Computed values

We ran DFT (LDA) on the (010) surface of RuIr5 in C2/m (12.1 Å film) and found that its work function is 5.3 eV.
We ran DFT-r2SCAN on tin incorporated on the silicon sublattice in C11b tungsten disilicide (under +2% of biaxial strain in the (001) plane, 25% Sn) and found that its density of states within about 0.4 eV of the Fermi level is 0.132 states/eV per atom.
When a (10-10) slab of tantalum molybdenum nitride (TaMoN2) in P-3m1 (9.9 Å film) is calculated with DFT-PBE, the work function is 4.3 eV.
When ordered Sn0.5Ge0.5O2 in P-421m is calculated with rigid-ion Morse (force field), the volume is 11 Å³/atom.
Experimentally, bulk BaSe (NaCl structure, Fm-3m) has a smallest direct gap of 3.66 eV (2 K, at X). When the (001) surface of rock-salt BaSe in Fm-3m (6.7 Å film) is calculated with r²SCAN+D3(BJ), the theoretical smallest direct gap is 2.513 eV.
When a sheet of GeAsSe is calculated with r²SCAN+D3(BJ), the ionization energy is 5.9 eV.
We ran HSEsol on a sheet of SnSSe in P3m1 (2 layers) and found that its theoretical smallest direct gap is 1.889 eV.
We ran HSE06@PBE on InGaAl2N4 in Cm and found that its theoretical smallest direct gap is 2.928 eV.
When neutral antisite tungsten on the silicon sublattice (next to 4 Ge, 4 Mo, 1 Si and 1 W) in WMoGeSi3 in P4mm (24-atom cell, from the pure elements) is calculated with DFT-PBE (remark: doubtful: it includes the strain energy of another functional's geometry), the defect formation energy is 3.9 eV.
We ran DFT-PBEsol on niobium tungsten oxide (Nb3WO8) in C2/m and found that its energy of formation is -2.4 eV/atom.
When a neutral thorium vacancy in thorium ruthenium boride (ThRu3B2) in P6/mmm (36-atom cell, from the pure elements) is calculated with DFT-PBEsol, the defect formation energy is 3.3 eV.
We ran PBE+D3 on the (110) surface of MgZnO2 in P4/mmm (4.2 Å film) and found that its ionization energy is 4.7 eV.